Calculated properties

a-HfO₂ (6.7 OH/nm²), tetraisopropoxohafnium adsorbed on a full inhibitor layer of (dimethylamino)trimethylsilane (bound by SiMe3(NMe2) + H* → SiC3H9* + C2H7N; 2.5 per nm²), cell footprint 1.19 nm² by rev-vdW-DF2//r²SCAN+rVV10 (remark: not checked against measurements; crowded by its periodic images; one patch of a glass that a learned potential made) → adsorption energy for molecular (undissociated) adsorption, negative if favourable -0.88 eV